First-principles data

* NaCl-type LaSe: WC near-Fermi-level density of states (DOS, window half-width ≈ 0.2 eV) 0.593 states/eV per atom, average Fermi velocity 6.908 10⁵ m/s
* MnVC2 (space group P-6m2), -3% uniaxial strain along [0001]: PBE near-Fermi-level density of states (DOS, window half-width ≈ 0.2 eV) 0.472 states/eV per atom, average Fermi velocity 2.346 10⁵ m/s